DFT results

r2SCAN gives Eu₇H₁₂Br₂ (P6̄, no. 174) a net magnetization of 2.33 μB per atom.

r2SCAN predicts that Cs3GdSb2O6 (P-3m1) has a net magnetization of 0.58 μB per atom.

r²SCAN+U predicts that BeVSi2O6 (C2/c) has a net magnetization of 0.00 μB per atom.

r2SCAN gives PtMgCe (P6̄2m, no. 189) a net magnetization of 0.40 μB per atom.

r²SCAN+U gives MnSnO4 (Cmmm) a net magnetization of 0.00 μB per atom.

r²SCAN+U predicts that SnMn₂Sr₂O₈ (C2/m, no. 12) has a net magnetization of 0.00 μB per atom.

r2SCAN predicts that Zr3Mn2Ag (P4/mmm) has a net magnetization of 0.81 μB per atom.

r2SCAN gives K3Sr2RuO6 (C2/m) a net magnetization of 0.00 μB per atom.

r2SCAN predicts that AlRuVTa (F4̄3m, no. 216) has a net magnetization of 0.75 μB per atom.

r2SCAN gives ZnPt₉Cr₂ (P4/mmm, no. 123) a net magnetization of 0.00 μB per atom.

r2SCAN predicts that filled skutterudite Os₄CeP₁₂ has a net magnetization of 0.00 μB per atom.

r²SCAN+U gives Cs2ZnMnF6 (Fm-3m) a net magnetization of 0.00 μB per atom.